We ran MACE-MPA-0 (machine-learned potential) on Mo4Nb2N3 (No. 12) (remark: without LO-TO splitting) and found that its highest-frequency Γ mode without LO–TO splitting is 487 1/cm.
When MoPtSi (No. 107) is calculated with PET-OMAD-S (machine-learned potential), the softest optical mode frequency at q = 0 (negative if unstable) is 104.4 1/cm.
When LiCuHBr (No. 160) is calculated with PBE, the volumetric mass density is 3.662 g/cc, the average nearest-neighbour interatomic distance is 1.952 Å, the a is 3.767 Å, the c-axis lattice parameter is 16.76 Å and the mean H-site bond distance (CN = 4) is 2.024 Å.
When Y3Sc2AlN6 (No. 156) is calculated with r2SCAN, the ΔEf is -1.87 eV per atom.
When TiNb2N3 (P-3m1) is calculated with PBE, the DOS within ~0.2 eV of EF is 0.456 states/eV per atom.
When CrMoN2 (P-3m1) (P-3m1 order with 25% unlike pairs) is calculated with r2SCAN (remark: doubtful: the cells may differ in a second way, such as a distortion that only some of them made, so their differences needn't come from the stated change), the DOS within ~0.4 eV of EF is 0.619 states/eV per atom.
We ran PBE+D3(BJ) on ordered Sb2Se1.5Te1.5 (No. 12) (3 GPa) and found that its average volume per atom is 27.5 Å³ per atom.
When ordered W0.5Mo0.5S2 (No. 164) is calculated with optB86b-vdW, the average volume per atom is 17.9 Å³ per atom.